| formula | space group | theory | remark | result |
|---|---|---|---|---|
| Cr-Fe-Ru compound CrFe2Ru | P4/mmm | r2SCAN | - | net magnetic moment μ 0.81 μ_B/atom |
| Th-Fe-Al compound ThFe2Al10 | Cmcm | r2SCAN | - | logarithmic volume derivative of the magnetic moment 12.2; bulk modulus 100 GPa |
| Ca3Ni2Si4 (calcium nickel silicide) | C2/m | r2SCAN | metallic, and in good metals electrons carry most of the heat | Pugh's ratio B/G 1.66; speed of longitudinal sound waves 6.59 km s⁻¹; S-wave velocity VS 3.81 km s⁻¹; Debye velocity 4.22 km s⁻¹; θ_Debye 466 K; minimum lattice thermal conductivity 1.1 W/mK |
| NaBa2PuO6 (sodium barium plutonium oxide) | Fm-3m | r²SCAN+U | - | energy above hull (E_hull) 12 meV/atom; theoretical density 6.84 g/cm^3 |
| LaNi2SnAs (lanthanum nickel tin arsenide) | P4/nmm | r2SCAN | - | electric field gradient Vzz at As -9.67 ×10²¹ V/m²; As quadrupolar asymmetry parameter ηQ 0.00; As NQCC (absolute value) 72.7 MHz; highest As NQR frequency 36.4 MHz |
| MoO2F | Cm | HSE06 | - | calculated band gap 0.00 eV |
| IrGa2Al6 | P-62m | r2SCAN | - | Ir 5d projected DOS at the Fermi level (states/eV per Ir atom) 0.19; Ga 4s projected DOS at the Fermi level (states/eV per Ga atom) 0.021; Ga 4p projected DOS at the Fermi level (states/eV per Ga atom) 0.24; Al 3p projected DOS at the Fermi level (states/eV per Al atom) 0.17 |
| Ba-Ca-Mg compound Ba3Ca12Mg | P4/mmm | r2SCAN | - | Ba 5d projected DOS at the Fermi level (states/eV per Ba atom) 1.54; Ca 3d projected DOS at the Fermi level (states/eV per Ca atom) 0.70 |
| MgZr2O5 (magnesium zirconium oxide) | Cmcm | r2SCAN | - | Pugh's ratio B/G 2.44; speed of longitudinal sound waves 7.34 km s⁻¹; S-wave velocity VS 3.78 km s⁻¹; Debye velocity 4.23 km s⁻¹; θ_Debye 529 K; minimum lattice thermal conductivity 1.5 W/mK |
| CaY2F8 (calcium yttrium fluoride) | Cm | HSE06 | - | calculated band gap 9.36 eV |
| FeBr3 (iron bromide) | R-3 | r²SCAN+U+rVV10 | - | second-order elastic constant C11 50.8 GPa; second-order elastic constant C12 14.6 GPa; second-order elastic constant C13 5.2 GPa; second-order elastic constant C33 26.3 GPa; second-order elastic constant C44 5.8 GPa; second-order elastic constant C14 0.0 GPa |
| HfSnS3 (hafnium tin sulfide) | P21/m | HSE06 | - | calculated lowest direct bandgap 1.07 eV; calculated E_gap with SO coupling 0.93 eV; calculated lowest direct energy gap with spin–orbit effects 1.07 eV |